At the r2SCAN+rVV10//rev-vdW-DF2 level, orthorhombic cobalt monophosphide (remark: not checked against measurements) shows a ΔG$_f$(200 °C) in the harmonic approximation, relative to solid Co and black P of -0.524 eV atom⁻¹, a ΔG$_f$(300 °C) in the harmonic approximation, relative to solid Co and black P of -0.520 eV atom⁻¹ and a ΔG$_f$(400 °C) in the harmonic approximation, relative to solid Co and black P of -0.517 eV atom⁻¹.
According to rev-vdW-DF2//r2SCAN+rVV10, the reaction SiH2Cl2(g) → SiHCl2* + H* (dissociative adsorption) at the two atoms of one dimer (bare Si and bare Si) on clean Si(001)-2×1, strained by +1.5% in its plane (2.44 nm² cell) (remark: not checked against measurements) has a binding energy before reaction (negative if bound) of -0.37 eV and an overall reaction energy, from the separated reactants to the product of -2.21 eV.
According to DFT-PBEsol, Ga-doped wurtzite Al$_{0.83}$Sc$_{0.17}$N with Ga on 8.33% of cation sites (zero stress, one Al$_{36}$Sc$_8$Ga$_4$N$_{48}$ special quasirandom structure (SQS)) has an a-axis lattice constant of 3.191 Å and a lattice constant c of 5.024 Å.
According to r2SCAN-D4//ωB97X-D3(BJ), the reactant complex of the gas-phase ligand exchange Ru(CH3)Cp(CO)2 + AlH3 → RuH(CH3)(CO)2 + AlH2Cp (in the singlet electronic state) (remark: not checked against measurements) has an enthalpy at 298 K with respect to the infinitely separated reactants of -45.2 kJ/mol.
According to rev-vdW-DF2, an ordered monolayer of the alcohol C10H5F17O (R-OH → RO* + H*, R = 1H,1H,2H,2H-perfluorodecyl, H* on a surface anion) on bare (-111)-oriented monoclinic HfO$_2$ surface (coverage 3.44 molecules nm⁻², 3 per surface cell) (remark: not checked against measurements; protons moved, so the layer isn't quite the equation's product) has a ΔE$_{rxn}$ per molecule (vs uncoated surface + gas, negative if favourable) of -2.08 eV and an areal reaction energy ΔE/A (uncoated surface and gas as reference, ΔE < 0 favorable) of -7.1 eV/nm².
At the B2GP-PLYP-D3(BJ)//ωB97X-D3(BJ) level, MoO$_2$⁻ formation through loss of neutral OH in DEA to gaseous MoO$_2$(OH) (remark: not checked against measurements) shows a thermochemical threshold at 0 K of 3.03 eV.
At the PBEsol ΔSCF on r2SCAN+rVV10 geometries level, a surface Mg atom (bonded to 5 O, and to O of the adsorbate; 1.1 Å below the adsorbate-free surface's top heavy atom; one of 3 alike) beside the adsorbed product of the step OH* + CF3COOH → O2CCF3* + H2O on hydroxylated MgO(111) surface with 13.1 bridging OH groups per nm² (areal coverage of 1.09 per square nanometer) (remark: its lab check passed, but had no case like this; its calibration, in a metal, may not carry over; the product may have lower forms) shows a BE(Mg 2p3/2) relative to E$_{vac}$ of the surface prior to adsorption (single-line experimental calibration) of 51.75 eV.
At the DFT-r2SCAN level, InAs:Be (F-43m, N_Be = 6.6×10²⁰ cm⁻³, 3.7% of In sites) (periodic dopant array, charge state q = 0, cell fixed to the undoped r2SCAN+rVV10 lattice, no SOC) (remark: not checked against measurements) shows an E$_V$(doped) − E$_V$(undoped) with the host cores aligned of 0.028 eV, a band-unfolding weight of the VBM state of 98 %, a Be character at the top of the valence band of 0.3 %, an energy shift of the bottom of the conduction band on doping, with the cores of the host atoms lined up of 0.076 eV, a Bloch character retained by the conduction band edge of 99 % and a projection of the CBM state onto Be of 1.1 %.
At the LAK on r2SCAN geometries level, a Ga atom (bonded to 4 O; 3.66 Å from the defect) at an O vacancy holding two H (charge 0; as two H on metals; the missing O was bonded to 3 Ga; nearest metals Ga at 1.7 Å, Ga at 1.9 Å, Ga at 2.1 Å, Ga at 2.9 Å and Ga at 3.2 Å) in amorphous Ga2O3 (remark: such values missed their lab check; a learned potential made the glass) shows a C_Q(⁷¹Ga) of 2.4 MHz.
At the r2SCAN+rVV10 level, the reaction [C2H5O]* + HfCl4 → Cl* + [C2H5O]HfCl3 at a full inhibitor layer of ethanol (bound by EtOH → C2H5O* + ½ H2; 5.7 per nm²) on bare Ru(0001) (1.57 nm² cell) (remark: not checked against measurements; the separated products may be too high) shows a ΔE$_r$ for non-interacting reactants going to non-interacting products of -0.03 eV.
At the transition-state theory on r2SCAN+rVV10 (no better than guessing on published processes) level, the initial uptake of dichlorobis(cyclopentadienyl)hafnium with no inhibitor on Si(100)-(2×1), with one H on each dimer atom versus amorphous SiO2 with 4.1 OH per nm² (precursor at 10 Pa) (remark: this method missed its lab check on sticking probabilities; first steps on ideal surfaces, not a film's selectivity; one patch of a glass that a learned potential made; the limits are for a further step that takes 1 s or no time; the reference surface relaxed to a lower form; the slab has a lower form; this approach missed its lab check on selectivity; uptake on SiO2 may be too low) shows a decadic logarithm of the rate of uptake on H-terminated Si normalised to that on SiO$_2$ (lower bound, 150 °C) of -25.5, a decadic logarithm of the rate of uptake on H-terminated Si normalised to that on SiO$_2$ (lower bound, 250 °C) of -18.7, a decadic logarithm of the rate of uptake on H-terminated Si normalised to that on SiO$_2$ (lower bound, 350 °C) of -15.4, an upper bound of log₁₀ of the uptake rate on hydrogen-terminated silicon relative to SiO$_2$ at 150 °C of -13.8, an upper bound of log₁₀ of the uptake rate on hydrogen-terminated silicon relative to SiO$_2$ at 250 °C of -10.9 and an upper bound of log₁₀ of the uptake rate on hydrogen-terminated silicon relative to SiO$_2$ at 350 °C of -8.9.
According to DFT (LDA), a parallel bilayer of WSe2 in AbA AbA stacking (under a vertical pressure of 2 GPa, sites lettered from the bottom, anions in capitals) (remark: not checked against measurements) has a GSFE (enthalpy) w.r.t. AbA BcB stacking of 146.24 meV per unit cell and an interlayer gap Δz between the interfacial atomic planes of 3.528 Å.
At the r2SCAN+rVV10 level, AbbA-BccB-CaaC-stacked 3-layer GaS (stacking listed bottom to top, anions in uppercase) (remark: not checked against measurements) shows an atom-averaged electrostatic potential of layer 2 minus that of layer 1 (counting from the bottom) of -4.6 mV, a sheet density of electrons donated by layer 1 to layer 2 above of 0.49 ×10¹² cm⁻², an atom-averaged electrostatic potential of layer 3 minus that of layer 2 (counting from the bottom) of -15.9 mV and a sheet density of electrons donated by layer 2 to layer 3 above of 0.54 ×10¹² cm⁻².
According to transition-state theory on PBE0-D3(BJ), the gas-phase reaction AlH2(OEt) → AlH2(OH) + C2H4 (remark: not checked against measurements) has a decadic logarithm of k∞ in s⁻¹ at a temperature of 200 °C of -16.1, a decadic logarithm of k∞ in s⁻¹ at a temperature of 300 °C of -10.9 and a decadic logarithm of k∞ in s⁻¹ at a temperature of 400 °C of -7.2.
At the binary-encounter-Bethe (BEB) theory on Hartree-Fock orbitals with an ωB97M-V threshold level, gaseous TeO2Br (name: bromodioxotellurium) (remark: not checked against measurements; its ionization threshold is unsure) shows a maximum total electron-impact ionization cross section of 9.73 Å² and an electron energy at the peak of the ionisation cross section of 78 eV.
At the optB88-vdW on rev-vdW-DF2 geometries level, an ordered monolayer of the phosphonic acid C12H11O3P (R-PO(OH)2 → RPO3H* + ½ H2, R = biphenyl-4-yl) on bare TiN(100) surface (coverage 3.2 molecules nm⁻², 2 per surface cell) (remark: this kind of calculation missed its lab check; such changes were mostly too negative; noisy by about 0.05 eV) shows a work function shift ΔΦ on coating of -0.31 eV.
According to LAK with a full core hole on r2SCAN geometries, an O atom (of a hydroxyl; neighbours Ga at 1.88 Å (which has 4 O), Zn at 2.04 Å (4 O); H at 0.981 Å; 0.98 Å from the defect) at interstitial H (charge +1; as a hydroxyl; nearest metals Ga at 2.3 Å, Zn at 2.4 Å, Ga at 2.7 Å, Zn at 2.9 Å and Ga at 3.6 Å) in amorphous phase of In-Ga-Zn-O with 1:1:2 cation stoichiometry (smeared by 1 eV, energy axis anchored to the peak position measured for ZnO) (remark: such values missed their lab check; a learned potential made the glass) has an oxygen K-edge XAS onset (0.25 Mb cross-section threshold) of 533.76 eV, a centroid energy of the O K-edge absorption spectrum between 528 and 548 eV of 539.25 eV, an energy of the 1st of 2 peaks in the oxygen K-edge X-ray absorption spectrum of 536.4 eV and an energy position of oxygen K-edge XANES peak 2 of 2 of 539.0 eV.
At the LAK level, orthorhombic Lu$_6$Ni$_2$Sn [Immm, orthorhombic] (r²SCAN geometry, a < b < c setting) shows an a-axis ρ₀λ figure of merit in the constant-mean-free-path approximation of 41.1 ×10⁻¹⁶ Ω m², a ρ₀λ product along b (constant mean free path approximation) of 50.0 ×10⁻¹⁶ Ω m², a product of bulk resistivity and electron mean free path for current along c, with constant mean free path of 55.1 ×10⁻¹⁶ Ω m² and a resistivity times electron mean free path (same λ for all states, from the directional mean of the conductivity) of 48.0 ×10⁻¹⁶ Ω m².
According to rev-vdW-DF2//r2SCAN+rVV10, atomic O on mono-H-terminated Ge(111) (surface concentration 0.80E14 cm-2) (remark: not checked against measurements; at best metastable, as a reacted form is lower in r2SCAN+rVV10; a bond of the surface opens) has a ΔE$_{ads}$ (negative means binding) of -4.72 eV and an E$_{ad}$ referenced to 0.5 O$_2$ of -1.64 eV.
At the r2SCAN+rVV10 level, the reaction OctPO3H2 → C8H18O3P* + H* (by O-H scission; OctPO3H2 = octylphosphonic acid) on clean W(110) (slab cell with a surface area of 1.48 nm²) (remark: crowded by its periodic images) shows a d$_{TS}$(O–H) of the bond cleaved in the reaction of 1.14 Å, a lower bound on ν$_{imag}$ of the transition state of 665 cm^-1 and a ZPE correction to E$_{TS}$ (reference: separated reactants) of -0.18 eV.
At the r2SCAN with a full core hole level, an O atom (neighbours Ga at 1.94 Å (which has 6 O), In at 2.06 Å (6 O), In at 2.12 Å (6 O)) in non-crystalline In-Ga oxide of metal composition In:Ga = 3:1 (melt-quench model no. 4, without defects, 1 eV smearing, energy calibration from the experimental ZnO peak position) (remark: not checked against measurements; a learned potential made the glass) shows an oxygen K-edge photoabsorption cross section at peak 1 of 5 of 0.85 Mb, an O K-edge XAS intensity at the top of peak 2 of 5 (as a cross section) of 0.72 Mb, an O K-edge XANES peak cross-section (peak 3 of 5) of 0.78 Mb, an O K-edge absorption cross section at the 4th of 5 peaks of 0.66 Mb and an O K-edge absorption cross section at the 5th of 5 peaks of 0.45 Mb.
At the B2GP-PLYP-D3(BJ)//ωB97X-D3(BJ) level, the gas-phase dissociation AsH2(NEt2) → AsH(NEt2) + H (remark: not checked against measurements) shows a bond dissociation energy (BDE) at 0 K of 2.71 eV.
At the spin-polarized r2SCAN+rVV10 on geometries relaxed without spin level, a short-circuited capacitor of tetragonal P4mm BaTiO$_3$(001) with Co-terminated CoAl(001) electrodes (17 cation layers, TiO$_2$-terminated, CsCl-type CoAl strained to match the film, abrupt interfaces, single domain) (remark: the same calculation in r2SCAN+rVV10 missed its lab check; carriers spilled into the film in r2SCAN+rVV10, so barriers and fields reflect a pinned band edge, not the interface; includes any change in the interface's bonding) shows an n-type Schottky barrier for P away from the electrode relative to P toward it of 0.58 eV.
At the r2SCAN on rescaled PBEsol geometries level, an unsupported (110) film with a thickness of 1.4 nm, made of cubic cobalt aluminide [Pm-3m, cubic] (7 monolayers) shows a DOS at E$_F$ of 0.461 states/(eV atom).
At the HSE06 on r2SCAN geometries level, InAs:Zn (F-43m, N_Zn = 6.6×10²⁰ cm⁻³, 3.7% of In sites) (periodic dopant array, charge state q = 0, cell fixed to the undoped r2SCAN+rVV10 lattice, no SOC) (remark: not checked against measurements) shows a valence band maximum minus Fermi energy for the pristine crystal with an equal number of holes in the rigid-band picture of 0.212 eV and a density of states at E$_F$ with the host bands unperturbed and E$_F$ shifted to give the same hole concentration of 4.8e+21 per eV per cm³.
According to PW6B95-D3(BJ)//ωB97X-D3(BJ), the reactant complex of the gas-phase ligand exchange IrF6 + Al(CH3)3 → Ir(CH3)F5 + Al(CH3)2F (quartet) (remark: not checked against measurements; strong spin-orbit coupling is left out) has an enthalpy at 298 K with respect to the infinitely separated reactants of -206.2 kJ/mol.
At the B2GP-PLYP-D3(BJ)//ωB97X-D3(BJ) level, the gas-phase dissociation AlMe2(acac) → AlMe2 + acac (acac: acetylacetonato) (remark: not checked against measurements) shows a bond dissociation energy (BDE) at 0 K of 6.01 eV.
According to DFT (LDA), t-ZrO$_2$:Mg (P42/nmc) with 3.12% Mg on the cation sublattice and 1.56% charge-compensating V_O on the O sublattice (ε$_{xx}$ = ε$_{yy}$ = -2% referred to the polar phase's (001) plane, this phase's own lowest-energy orientation, one SQS realization, Zr$_{31}$MgO$_{63}$) (remark: the same calculation in r2SCAN+rVV10 missed its lab check) has a tr(ε^S)/3 (static, relative) of 34.2, a static relative permittivity perpendicular to the film plane, strain held fixed, 4-fold axis lying in the plane of 43.1, a smallest eigenvalue of the static ε$_r$ tensor at zero strain change of 21.0, a middle principal static relative permittivity at fixed strain of 38.3 and a largest principal static ε$_r$ at constant strain of 43.4.
According to transition-state theory on HSE06-D3(BJ)//r2SCAN+rVV10, the reaction [C2H3O2]* + Ru(C6H6)(chd) → [C2H3O2]Ru(C6H6)* + chd (Ru(C6H6)(chd) = (benzene)(1,3-cyclohexadiene)ruthenium) at a full inhibitor layer of acetic acid (bound by AcOH + OH* → C2H3O2* + H2O; 3.4 per nm²), less one molecule per cell, on amorphous SiO$_2$ with 4.1 OH per 100 Å² of surface (surface cell area 1.45 nm², p = 10 Pa) (remark: not checked against measurements; from a constrained structure, not a true saddle; one patch of a glass that a learned potential made; the constraint may raise the top; the slab has a lower form; the true top may be higher; with estimated vibrations) has a log k (base 10, k in s⁻¹) for the surface reaction from the adsorbed state at 250 °C of -19.2.
At the ωB97M-V//ωB97X-D3(BJ) level, the electron-induced fragmentation of a free Cu(OAc) molecule into a singly charged copper cation, neutral OAc and 2 outgoing electrons (remark: not checked against measurements) shows a thermochemical threshold at 0 K of 11.27 eV.
At the HSE06 on r2SCAN geometries level, the 14 Zn atoms in amorphous phase of In-Ga-Zn-O with 2:2:1 cation stoichiometry (pristine structure from quench run 2) (remark: such values missed their lab check; a learned potential made the glass) shows an avg. ⁶⁷Zn QCC magnitude (C_Q, all sites) of 20.0 MHz, a mean absolute ⁶⁷Zn C_Q of the 11 ZnO4 sites of 22.0 MHz and a mean absolute ⁶⁷Zn C_Q of the 3 ZnO5 sites of 12.9 MHz.
According to r2SCAN+rVV10, the reaction Si-O + HF → Si-F + H-O of one molecule with one Si-O bond in amorphous Si2N2O (at one 1.62 Å bond picked for a low transition state, with the attacked Si bonded to 2 O and 2 N, and the leaving O to 2 Si at an angle of 94° to the bond) (remark: this method missed its lab check on reaction energies; a learned potential made the glass; other bonds change too; the molecule splits at another bond first; the attacked bond doesn't fully break) has a reaction Gibbs energy at 25 °C and 1 bar partial pressure of each gas of -0.41 eV, a reaction Gibbs energy at 400 °C and 1 bar partial pressure of each gas of 0.17 eV and a reaction Gibbs energy at 900 °C and 1 bar partial pressure of each gas of 0.91 eV.